Computed values

We ran r2SCAN+rVV10 on a shorted capacitor of polar (Pca21) Hf0.5Zr0.5O2 (001) between Ti-ended TiN(111) electrodes (8 cation planes thick, ordered alloy, rock-salt TiN strained to fit the film, abrupt single-domain model, polarization counted from cubic fluorite, with 1/2 O removed for each outermost cation at its top interface, polarized away from the top interface) (remark: not checked against measurements; the film became distorted at an interface; the reference film became distorted at an interface; includes any change in the interface's reconstruction) and found that its reduction energy of the stoichiometric interface (relative to O2 at 0 K, uncorrected) is 5.74 eV per O removed.
We ran RPBE on r2SCAN+rVV10 geometries on a shorted capacitor of polar (Pca21) Hf0.5Zr0.5O2 (001) between W(110) electrodes (8 cation planes thick, ordered alloy, bcc W strained to fit the film, abrupt single-domain model, polarization counted from cubic fluorite, with 1/6 O removed for each outermost cation at its top interface, polarized away from the top interface) (remark: not checked against measurements; includes any change in the interface's reconstruction) and found that its reduction energy of the stoichiometric interface (relative to O2 at 0 K, uncorrected) is 3.52 eV per O removed.
When a short-circuited Ru(0001)/Hf0.5Zr0.5O2(111)/Ru(0001) capacitor with a polar Pca2_1 film (6 cation planes thick, ordered alloy, hcp Ru strained to fit the film, abrupt single-domain model, polarization counted from cubic fluorite, with 1 O removed for each outermost cation at its top interface, polarized away from the top interface) is calculated with PBEsol with a finer k-mesh on r2SCAN+rVV10 geometries (remark: not checked against measurements; includes any change in the interface's reconstruction), the reduction energy of the stoichiometric interface (relative to O2 at 0 K, uncorrected) is 3.86 eV per O removed.
When a short-circuited Mo(110)/Hf0.5Zr0.5O2(001)/Mo(110) capacitor with a polar Pca2_1 film (8 cation planes thick, ordered alloy, bcc Mo strained to fit the film, abrupt single-domain model, polarization counted from cubic fluorite, with 1 O removed for each outermost cation at its top interface, polarized toward the top interface) is calculated with r2SCAN+rVV10 (remark: not checked against measurements; includes any change in the interface's reconstruction), the reduction energy of the stoichiometric interface (relative to O2 at 0 K, uncorrected) is 4.84 eV per O removed.
When a metal-ferroelectric-metal stack of (001)-oriented Pca2_1 Hf0.5Zr0.5O2 and Si-terminated CoSi2(001) at zero bias (8 cation planes thick, ordered alloy, fluorite-type CoSi2 strained to fit the film, abrupt single-domain model, polarization counted from cubic fluorite, with 1 O removed for each outermost cation at its top interface, polarized toward the top interface) is calculated with PBEsol on r2SCAN+rVV10 geometries (remark: not checked against measurements; the electrode is strained by up to 5.1%; includes any change in the interface's reconstruction), the reduction energy of the stoichiometric interface (relative to O2 at 0 K, uncorrected) is 4.42 eV per O removed.